First-principles data

crystal, case, functional, remark, vertical level above valence band of β-Ga2O3 (charge 0 to +1) [eV], relaxation energy after the vertical transition (charge 0 to +1) [eV], mass-weighted displacement ΔQ between the charge states (+1/0) [amu^½ Å]
O monovacancy close to the am-SiO2/beta-Ga2O3(-201) heterointerface, "site 1.7 Å inside β-Ga2O3, measured from interface 2, coordinated by 3 Ga", HSE06 hybrid DFT, one site in one model; a metastable level; includes a wider rearrangement of the stack; this method missed its lab check; includes rebonding, 0.98, 1.89, 20.1